First-principles data

optB88-vdW//rev-vdW-DF2 predicts that MoO2(acac)2 adsorbed on Mo(321) precovered with 5.4 Al per nm² (1.67 nm² cell, acac: acetylacetonate) (remark: the same calculation in rev-vdW-DF2 missed its lab check on clean surfaces; an adsorbed state may be short-lived; the clean surface was searched harder than the layer) has a change in adsorption energy relative to the clean surface (positive = weaker binding) of 0.82 eV.
RPBE//rev-vdW-DF2 predicts that RuO<sub>4</sub> adsorbed on NH-precovered Ru(10-15) with 8.9 NH per nm² (1.35 nm² cell) (remark: the same calculation in rev-vdW-DF2 missed its lab check on clean surfaces; the layer rearranges into a higher form than its reference, and a lower one may exist; it may split as it lands) has a change in adsorption energy relative to the clean surface (positive = weaker binding) of 2.48 eV.
RPBE//rev-vdW-DF2 gives Co(CO)<sub>3</sub>(NO) adsorbed on the CO-precovered Si-terminated CoSi<sub>2</sub>(111) surface (3.6 CO/nm²) (1.12 nm² cell) (remark: the same calculation in rev-vdW-DF2 missed its lab check on clean surfaces; it binds differently on the clean surface) a change in adsorption energy relative to the clean surface (positive = weaker binding) of 0.77 eV.
RPBE//rev-vdW-DF2 predicts that COOH(ads) on Rh(211) (1.7 CH3C5H4/nm² preadsorbed) (1.78 nm² cell) (remark: the same calculation in rev-vdW-DF2 missed its lab check on clean surfaces; the layer has a lower arrangement that the search missed; the clean surface's cell may differ in width) has a change in adsorption energy relative to the clean surface (positive = weaker binding) of -0.21 eV.
rev-vdW-DF2 gives MoI<sub>4</sub> on Mo<sub>3</sub>Si(110) with Si termination and an I precoverage of 5.9 per nm² (1.35 nm² cell) (remark: this method missed its lab check on clean surfaces; it may split as it lands; it binds differently on the clean surface) a change in adsorption energy relative to the clean surface (positive = weaker binding) of 3.53 eV.
rev-vdW-DF2 gives SiH<sub>2</sub>I<sub>2</sub> on the Co/Si-terminated (100) surface of CoSi at an initial CO coverage of 3.4 nm⁻² (1.17 nm² cell) (remark: this method missed its lab check on clean surfaces; an adsorbed state may be short-lived; an adsorbate has partly split; it may split as it lands) a change in adsorption energy relative to the clean surface (positive = weaker binding) of 0.13 eV.
optB88-vdW//rev-vdW-DF2 gives (CH3)3CNH2 adsorbed on Ir(111) precovered with 1.9 (EtCp) per nm² (1.61 nm² cell) (remark: the same calculation in rev-vdW-DF2 missed its lab check on clean surfaces; the clean surface's cell may differ in width) a change in adsorption energy relative to the clean surface (positive = weaker binding) of 0.15 eV.
r2SCAN+rVV10//rev-vdW-DF2 gives SiH<sub>4</sub> on Si-terminated tetragonal MoSi<sub>2</sub>(112) with 2.4 (CH<sub>3</sub>)<sub>3</sub>CN nm⁻² preadsorbed (1.65 nm² cell) (remark: the same calculation in rev-vdW-DF2 missed its lab check on clean surfaces; the clean surface's cell may differ in width) a change in adsorption energy relative to the clean surface (positive = weaker binding) of -0.04 eV.
r2SCAN+rVV10//rev-vdW-DF2 gives SiH3SiHSiH3 adsorbed on Si-terminated IrSi(011) (axes b < a < c) precovered with 2.5 CH2CHCH2 per nm² (1.57 nm² cell) (remark: the same calculation in rev-vdW-DF2 missed its lab check on clean surfaces; the layer rearranges into a higher form than its reference, and a lower one may exist; an adsorbate has partly split; an adsorbed state may be short-lived) a change in adsorption energy relative to the clean surface (positive = weaker binding) of 1.28 eV.
rev-vdW-DF2 predicts that Ni(CH<sub>2</sub>CHCH) on the Al/Ni-terminated (110) surface of NiAl at an initial Al(CH<sub>3</sub>) coverage of 6.4 nm⁻² (0.94 nm² cell) (remark: this method missed its lab check on clean surfaces; the layer rearranges into a higher form than its reference, and a lower one may exist; an adsorbed state may be short-lived; it binds differently on the clean surface) has a change in adsorption energy relative to the clean surface (positive = weaker binding) of 0.31 eV.
r2SCAN+rVV10//rev-vdW-DF2 gives Al(CH<sub>3</sub>)<sub>2</sub>Cl* on Al-terminated RuAl(100) at a preadsorbed Cp coverage of 3.1 nm⁻² (1.61 nm² cell) (remark: the same calculation in rev-vdW-DF2 missed its lab check on clean surfaces; the clean surface's cell may differ in width; it binds differently on the clean surface) a change in adsorption energy relative to the clean surface (positive = weaker binding) of 0.95 eV.
r2SCAN+rVV10//rev-vdW-DF2 predicts that SiH<sub>2</sub>I adsorbate on delta-Ni<sub>2</sub>Si(100) indexed with b < a < c, Ni termination, precovered with CH<sub>2</sub>CHCH<sub>2</sub> at 2.9 nm⁻² (1.05 nm² cell) (remark: the same calculation in rev-vdW-DF2 missed its lab check on clean surfaces; a pose with a barely broken bond is lower; an adsorbed state may be short-lived) has a change in adsorption energy relative to the clean surface (positive = weaker binding) of 1.34 eV.